Simulation summary

Formula & Space group & Functional & Result \\
\hline
LaRh$_{4}$O$_{8}$ & R$\bar{3}$m & r²SCAN & La 5d projected DOS at the Fermi level (states/eV per La atom) 0.007; La 4f projected DOS at the Fermi level (states/eV per La atom) 0.004; Rh 4d projected DOS at the Fermi level (states/eV per Rh atom) 0.24; O 2p projected DOS at the Fermi level (states/eV per O atom) 0.073 \\
Zr$_{3}$PdPt$_{2}$Zn$_{3}$ & P$\bar{6}$2m & r²SCAN & Zr 4d projected DOS at the Fermi level (states/eV per Zr atom) 0.94; Pd 4d projected DOS at the Fermi level (states/eV per Pd atom) 0.16; Pt 5d projected DOS at the Fermi level (states/eV per Pt atom) 0.17; Zn 3d projected DOS at the Fermi level (states/eV per Zn atom) 0.010 \\
Bi$_{3}$Te$_{2}$Se & P$\bar{3}$m1 & r2SCAN+rVV10 & Bi 6s projected DOS at the Fermi level (states/eV per Bi atom) 0.002; Bi 6p projected DOS at the Fermi level (states/eV per Bi atom) 0.041; Te 5s projected DOS at the Fermi level (states/eV per Te atom) 0.007; Te 5p projected DOS at the Fermi level (states/eV per Te atom) 0.007; Se 4p projected DOS at the Fermi level (states/eV per Se atom) 0.005 \\
Y4PSe3 & I4/mmm & r²SCAN & Y 4d projected DOS at the Fermi level (states/eV per Y atom) 0.62; P 3p projected DOS at the Fermi level (states/eV per P atom) 0.067; Se 4p projected DOS at the Fermi level (states/eV per Se atom) 0.058 \\
Y$_{2}$RhPt$_{3}$Si$_{4}$ & P$\bar{4}$m2 & r²SCAN & Y 4d projected DOS at the Fermi level (states/eV per Y atom) 0.65; Rh 4d projected DOS at the Fermi level (states/eV per Rh atom) 0.64; Pt 5d projected DOS at the Fermi level (states/eV per Pt atom) 0.23; Si 3p projected DOS at the Fermi level (states/eV per Si atom) 0.30 \\
CaAuIn$_{4}$ & Cmcm & r²SCAN & Ca 3d projected DOS at the Fermi level (states/eV per Ca atom) 0.24; Au 5d projected DOS at the Fermi level (states/eV per Au atom) 0.052; In 5s projected DOS at the Fermi level (states/eV per In atom) 0.074; In 5p projected DOS at the Fermi level (states/eV per In atom) 0.22 \\
Er$_{2}$CdGe$_{2}$ & P4/mbm & r²SCAN & Er 5d projected DOS at the Fermi level (states/eV per Er atom) 0.47; Cd 4d projected DOS at the Fermi level (states/eV per Cd atom) 0.013; Ge 4s projected DOS at the Fermi level (states/eV per Ge atom) 0.004; Ge 4p projected DOS at the Fermi level (states/eV per Ge atom) 0.14 \\
LaMg5Pd2 & Immm & r²SCAN & La 5d projected DOS at the Fermi level (states/eV per La atom) 1.30; La 4f projected DOS at the Fermi level (states/eV per La atom) 0.12; Pd 4d projected DOS at the Fermi level (states/eV per Pd atom) 0.13 \\
Fe$_{2}$VSe$_{4}$ & Cm & r2SCAN+rVV10 & Fe 3d projected DOS at the Fermi level (states/eV per Fe atom) 0.90; V 3d projected DOS at the Fermi level (states/eV per V atom) 0.57; Se 4p projected DOS at the Fermi level (states/eV per Se atom) 0.21 \\
U$_{2}$Fe$_{3}$Si$_{5}$ & Ibam & r²SCAN & U 6d projected DOS at the Fermi level (states/eV per U atom) 0.24; U 5f projected DOS at the Fermi level (states/eV per U atom) 1.46; Fe 3d projected DOS at the Fermi level (states/eV per Fe atom) 0.56; Si 3p projected DOS at the Fermi level (states/eV per Si atom) 0.10 \\
B2 ErZn & Pm$\bar{3}$m & r²SCAN & Er 5d projected DOS at the Fermi level (states/eV per Er atom) 1.31; Zn 3d projected DOS at the Fermi level (states/eV per Zn atom) 0.024 \\
AuSe$_{2}$ & Pma2 & r²SCAN & Au 5d projected DOS at the Fermi level (states/eV per Au atom) 0.027; Se 4p projected DOS at the Fermi level (states/eV per Se atom) 0.043 \\
BaAuP & Cmcm & r2SCAN+rVV10 & Ba 5d projected DOS at the Fermi level (states/eV per Ba atom) 0.013; Au 5d projected DOS at the Fermi level (states/eV per Au atom) 0.001; P 3p projected DOS at the Fermi level (states/eV per P atom) 0.010 \\
RuRh5Pt2 & I4/mmm & r²SCAN & Ru 4d projected DOS at the Fermi level (states/eV per Ru atom) 1.39; Rh 4d projected DOS at the Fermi level (states/eV per Rh atom) 1.07; Pt 5d projected DOS at the Fermi level (states/eV per Pt atom) 0.79 \\
MgNi$_{5}$As$_{2}$ & Immm & r²SCAN & Ni 3d projected DOS at the Fermi level (states/eV per Ni atom) 0.69; As 4s projected DOS at the Fermi level (states/eV per As atom) 0.031; As 4p projected DOS at the Fermi level (states/eV per As atom) 0.41 \\
MnFePt$_{2}$ & P4/mmm & r²SCAN & Mn 3d projected DOS at the Fermi level (states/eV per Mn atom) 0.17; Fe 3d projected DOS at the Fermi level (states/eV per Fe atom) 0.69; Pt 5d projected DOS at the Fermi level (states/eV per Pt atom) 0.17 \\
AgNiS$_{4}$ & P2/c & r²SCAN & Ag 4d projected DOS at the Fermi level (states/eV per Ag atom) 0.31; Ni 3d projected DOS at the Fermi level (states/eV per Ni atom) 1.17; S 3p projected DOS at the Fermi level (states/eV per S atom) 0.63 \\
Sc$_{3}$SbN$_{2}$ & P6$_{3}$/mmc & r²SCAN & Sc 3d projected DOS at the Fermi level (states/eV per Sc atom) 0.59; Sb 5s projected DOS at the Fermi level (states/eV per Sb atom) 0.016; Sb 5p projected DOS at the Fermi level (states/eV per Sb atom) 0.40; N 2p projected DOS at the Fermi level (states/eV per N atom) 0.045 \\
Y2HfAu6 & C2/m & r²SCAN & Y 4d projected DOS at the Fermi level (states/eV per Y atom) 0.57; Hf 5d projected DOS at the Fermi level (states/eV per Hf atom) 0.72; Au 5d projected DOS at the Fermi level (states/eV per Au atom) 0.049 \\
TaNb2B6 & P6/mmm & r²SCAN & Ta 5d projected DOS at the Fermi level (states/eV per Ta atom) 0.55; Nb 4d projected DOS at the Fermi level (states/eV per Nb atom) 0.75; B 2p projected DOS at the Fermi level (states/eV per B atom) 0.11 \\
Ca$_{3}$Pd$_{2}$Ag & P4/mmm & r²SCAN & Ca 3d projected DOS at the Fermi level (states/eV per Ca atom) 0.25; Pd 4d projected DOS at the Fermi level (states/eV per Pd atom) 0.073; Ag 4d projected DOS at the Fermi level (states/eV per Ag atom) 0.022 \\
ScCu$_{4}$ZnGa$_{2}$ & R$\bar{3}$m & r²SCAN & Sc 3d projected DOS at the Fermi level (states/eV per Sc atom) 1.10; Cu 3d projected DOS at the Fermi level (states/eV per Cu atom) 0.12; Zn 3d projected DOS at the Fermi level (states/eV per Zn atom) 0.012; Ga 4s projected DOS at the Fermi level (states/eV per Ga atom) 0.033; Ga 4p projected DOS at the Fermi level (states/eV per Ga atom) 0.54 \\
La$_{4}$Ni$_{3}$FeO$_{12}$ & P$\bar{1}$ & r2SCAN+U & La 5d projected DOS at the Fermi level (states/eV per La atom) 0.006; La 4f projected DOS at the Fermi level (states/eV per La atom) 0.005; Ni 3d projected DOS at the Fermi level (states/eV per Ni atom) 0.18; Fe 3d projected DOS at the Fermi level (states/eV per Fe atom) 0.15; O 2p projected DOS at the Fermi level (states/eV per O atom) 0.14 \\
Ba2Pd6PtP & C2/m & r²SCAN & Ba 5d projected DOS at the Fermi level (states/eV per Ba atom) 0.19; Pd 4d projected DOS at the Fermi level (states/eV per Pd atom) 0.26; Pt 5d projected DOS at the Fermi level (states/eV per Pt atom) 0.35; P 3p projected DOS at the Fermi level (states/eV per P atom) 0.70 \\